Simulation summary

r²SCAN-D4//PBE0-D3(BJ) run on the gas-phase reaction [Cu(NH2)]2 → 2 Cu(NH2) (remark: not checked against measurements) finished: ΔH_diss(298 K) = 239.1 kJ/mol
DFT (r2SCAN) run on amorphous InGaZnO4 of low density (5.53 g/cm³), O atom (neighbours Ga at 1.82 Å (which has 4 O), Zn at 1.89 Å (4 O), Zn at 1.90 Å (5 O)), defect-free, quenched sample 6 (remark: not checked against measurements; a learned potential made the glass) finished: initial-state oxygen 1s core-electron binding energy minus its mean value in the film without defects = -0.42 eV
PBE0-D3(BJ) run on the gas-phase reaction Hf(NMe2)4(NCMe) → Hf(NMe2)4 + MeCN, NCMe: acetonitrile (remark: not checked against measurements) finished: bond dissociation enthalpy at 298 K = 26.1 kJ/mol, ΔS_rxn at 298 K and 1 bar = 147 J/(mol K)
r²SCAN on HSE06 geometries run on wurtzite GaN (space group P6₃mc, hexagonal), Fe_Ga defect, charge -1, spin 2, about Cs symmetry, nucleus: Fe with 4 N at 2.03 to 2.06 Å, part of the defect and with the most spin finished: site spin magnetisation (Voronoi-cell integration) = 3.544 electrons
r²SCAN+rVV10 run on Ce-alloyed polar Pca2₁ HfO₂ with Ce on 9.38% of cation sites, zero pressure, one Hf₂₉Ce₃O₆₄ SQS finished: average Bader charge of Ce = 2.41 e, average Bader charge of Hf = 2.73 e, average Bader charge of O = -1.35 e
DFT (r2SCAN) run on H₂ interstitial in amorphous In-Zn oxide with a cation ratio of In:Zn = 2:1, Fermi level at the CBM, referenced to gas-phase H₂ (remark: a learned potential made the glass; not checked against measurements) finished: standard deviation over sites beside voids of the formation energy (charge 0, where H2 splits as it settles) = 0.28 eV, standard deviation in the energy of formation of non-dissociated H₂ across sites adjoining voids (net charge 0) = 0.06 eV
r²SCAN-D4//ωB97X-D3(BJ) run on electron-impact ion-pair formation from gas-phase IrH(CO) producing IrH⁻ and CO⁺ (remark: not checked against measurements) finished: 0 K thermochemical limit for the reaction = 15.35 eV
PBEsol + transition-state theory with r²SCAN vibrations run on Hf₂Si (space group I4/mcm, tetragonal), Si-rich by 0.2 at.% (remark: the same calculation in r2SCAN missed its lab check on diffusion in compounds; a lower path may exist) finished: local Arrhenius slope −kB ∂ln D/∂(1/T) at 300 °C for net-transport, non-tracer D of whole formula units along c = 4.29 eV, log10 of the mass-transport (not tracer) diffusion coefficient of whole formula units in cm²/s at 100 °C along the c axis = -61.9, log10 of the mass-transport (not tracer) diffusion coefficient of whole formula units in cm²/s at 300 °C along the c axis = -41.7, log10 of the mass-transport (not tracer) diffusion coefficient of whole formula units in cm²/s at 400 °C along the c axis = -36.1